{"formula": "GaRuMn2N", "sg": "P4/mmm", "xc": "DFT (LDA)", "remark": "doubtful: it includes the strain energy of another functional's geometry", "E_f [eV per atom]": -0.2}
{"formula": "Pt5Mo3", "sg": "P4/mmm", "xc": "vdW-DF-cx", "remark": "doubtful: it includes the strain energy of another functional's geometry", "E_f [eV per atom]": -0.3}
{"formula": "GeSn3TeSe3", "sg": "Imma", "case": "50% unlike-species pairs, Imma ordering", "xc": "DFT-r2SCAN", "E_f [eV per atom]": -0.3}
{"formula": "ordered Sc0.6In0.4N", "sg": "Immm", "xc": "DFT-PBEsol", "E_f [eV per atom]": -1.1}